Computed values

With r²SCAN, we obtain for an O atom (neighbours Ga at 1.84 Å (which has 4 O), Ga at 2.05 Å (5 O), In at 2.21 Å (6 O), In at 2.43 Å (6 O); 2.68 Å from the defect) at an O vacancy (charge 0; the missing O was bonded to 1 In and 2 Ga; nearest metals Ga at 1.5 Å, In at 2.1 Å, Ga at 2.1 Å, In at 3.0 Å and In at 3.5 Å) in amorphous In-Ga oxide (In:Ga = 2:1) (remark: such values missed their lab check; a learned potential made the glass; the sign means little, as η is near 1) a C_Q(¹⁷O) of 3.66 MHz and a quadrupolar asymmetry of 0.92.
Calculations on a surface O atom (bonded to 3 Ru, and to Al of the adsorbate; 0.1 Å above the adsorbate-free surface's top heavy atom) beside intact adsorbed AlMeCl2 on Ru(0001)-(2×2) with 0.25 ML of O in hcp sites (surface coverage 0.99 nm⁻²) with RPBE ΔSCF on r²SCAN+rVV10 geometries (remark: its lab check passed, but had no case like this) yield an O 1s binding energy (referenced to the Fermi level, calibrated to one measured line) of 530.82 eV.
With PBEsol ΔSCF on HSE06 geometries, we obtain for a Si atom (bonded to 1 H at 1.56 Å and 3 Si at 2.30 to 2.37 Å; bonded to the added H; 2.7 Å into the Si from the interface) at interstitial H (charge +1; 2.2 Å into the Si from the interface) in a stack of Si(001)–Si3N4 interface (remark: atoms' shifts narrowly missed their lab check; one small model of the interface; the frozen core made Si's shifts 12% too large in test molecules) a Si 2p core-level shift relative to the mean binding energy inside defect-free Si of 0.57 eV, a Si 2p initial-state shift with respect to the average binding energy in the interior of the silicon without the defect of 0.48 eV and a final-state contribution to the Si 2p core-level shift relative to the mean line inside defect-free Si of 0.09 eV.
Calculations on F at the Σ19 (116) symmetric tilt grain boundary about [1-10] in bcc W (area per solute atom of 0.62 nm²) with RPBE (remark: the same calculation in r2SCAN missed its lab check) yield a min E_seg vs. substitutional solute in bulk W (E_seg < 0: segregation favored) of -3.61 eV.
With r²SCAN on r²SCAN+rVV10 geometries, we obtain for a C atom (in C10H10La; bonded to H, 2 C and La; one of 10 alike) of reacted LaCp3 (split into C10H10La (on Cu) and C5H5 (on Cu)) on bare Cu(111) surface (surface coverage 1.14 nm⁻²) (remark: other products may be lower; a charge-transfer final state, so the main line may lie higher) a Bader charge on C in the core-hole state, including the charge of the hole of -1.29 e and a Bader electrons gained by the adsorbate upon core-hole creation (overestimates the charge transfer) of 0.68.
With optB88-vdW//rev-vdW-DF2, we obtain for WOF4(ads) → WOF3(ads) + F(ads) on WSi2(112) (tetragonal, Si termination, I precoverage 5.6 nm⁻²) (slab cell with a surface area of 1.24 nm²) (remark: the same calculation in rev-vdW-DF2 missed its lab check on clean surfaces' barriers; the surface itself rearranges; the layer has a lower arrangement that the search missed; the layer rearranges into a higher form than its reference, and a lower one may exist; may include a further rebuilding of the surface) an activation energy from the adsorbed reactant of 1.05 eV.
With r²SCAN+rVV10, we obtain for Re_3 on clean NiSi(010) (space group Pnma, b shortest) (best structure found, including reacted configurations) (remark: may include a change of the surface itself; it reacts with the surface, and a lower structure may well be missing; the thin slab distorts; the surface is metastable, as it has a lower form) a minimum Re–Re distance within the cluster of 2.47 angstrom, a nearest-neighbour distance to surface Si of 2.31 angstrom, a net Bader charge of the cluster of -1.15 e, a Hirshfeld net spin population N↑ − N↓ of the cluster of 0.0 μB and an E_adh, frozen free-cluster reference (positive = bound) of 18.15 eV.
Calculations on a Si atom (in Cl4Si2; bonded to Cl and Si, and to 3 N of the surface) of reacted Si2Cl6 (split into Cl4Si2 (on N and Si) and 2 × Cl (on Si)) on clean (0001) surface of β-Si3N4 (surface coverage 0.67 nm⁻²) with r²SCAN ΔSCF on r²SCAN+rVV10 geometries (remark: not checked against measurements; the surface is metastable, as it has a lower form; other products may be lower) yield a Si 2p3/2 XPS chemical shift referenced to the Si atom bonded to Si and 3 Cl in the free Si2Cl6 molecule of -0.79 eV, an initial-state Si 2p3/2 binding energy shift with respect to Si bound to 3 Cl and another Si in gaseous Si2Cl6 of 0.71 eV and a ΔBE_final-state(Si 2p3/2) vs. Si bonded to 3 Cl and Si in Si2Cl6(g) of -1.50 eV.
Calculations on the reaction HfH2* + F* + SiH4(g) → HfH3* + SiH3F(g) at a top Hf atom (originally bonded to 6 F) on HfF4(-111) (1.78 nm² slab cell) with RPBE//r²SCAN+rVV10 (remark: not checked against measurements) yield a ΔE_uptake of the ligand of 0.69 eV.
With r²SCAN with half a core hole, we obtain for an O atom (neighbours Zn at 1.91 Å (which has 3 O), Zn at 1.98 Å (4 O), Zn at 2.10 Å (4 O), In at 2.36 Å (5 O); 2.61 Å from the defect) at an O vacancy (charge 0; the missing O was bonded to 2 In and 2 Zn; nearest metals Zn at 1.8 Å, In at 2.2 Å, In at 2.2 Å, Zn at 2.4 Å and Zn at 3.1 Å) in In-Zn-O in the amorphous phase (In:Zn at. ratio 1:3) (remark: such values missed their lab check; a learned potential made the glass; it may ionize in a larger cell) an E_onset(with defect) − E_onset(without defect) for the same atom's O K-edge absorption of -0.44 eV and an O K-edge absorption centroid shift relative to the same atom without the defect of -0.19 eV.
Calculations on the tantalum–vacancy pair moving on the tin sublattice in tetragonal rutile SnO2 (path: the lowest for long-range travel along one line, charge -3) with r²SCAN (remark: not checked against measurements) yield a migration energy Em at ΔV/V0 = -1.5% (hydrostatic) of 3.793 eV, a migration energy Em at ΔV/V0 = +1.5% (hydrostatic) of 3.760 eV, an activation energy for migration under -2% biaxial strain in the (001) plane of 3.769 eV, an activation energy for migration under +2% biaxial strain in the (001) plane of 3.602 eV, a minimum hopping barrier among orientations at ε = -1% under uniaxial stress σ ∥ [100] of 3.692 eV and a minimum hopping barrier among orientations at ε = +1% under uniaxial stress σ ∥ [100] of 3.682 eV.
Calculations on the dissociation of adsorbed Co(CO)3(NO) into adsorbed Co(CO)2(NO) and CO on mixed Al/Co-terminated CoAl(110) precovered with 14.3 aluminum atoms per nm² (slab cell with a surface area of 0.91 nm²) with harmonic transition-state theory on rev-vdW-DF2 (remark: this method missed its lab check on clean surfaces' barriers; the surface itself rearranges; only an estimate, as no saddle converged; may be too fast, as any rise to the separated fragments isn't counted) yield a log10 of the probability of reaction per surface impingement from the gas at 300 °C of 0.0.